| crystal | space group | system | functional | remark | ²⁹Si isotropic hf coupling (Axx + Ayy + Azz)/3 [MHz] | ²⁹Si anisotropic hyperfine parameter b (with A∥ = a + 2b) [MHz] |
|---|---|---|---|---|---|---|
| diamond cubic silicon | - | substitutional Ag impurity, charge -2, spin 1/2, about C1 symmetry, nucleus: Si with 4 Si at 2.36 to 2.37 Å, 3.85 Å from the atom with the most spin | hybrid DFT (HSE06) | the isotropic part lacks core polarization | -32.6 | -4.11 |
| beta-silicon nitride | P63/m | C substituting for Si, charge +1, spin 1/2, about Cs symmetry, nucleus: Si with 4 N at 1.72 to 1.73 Å, 1.72 Å from the atom with the most spin | PBEsol on HSE06 geometries | the isotropic part lacks core polarization | 23.4 | 0.76 |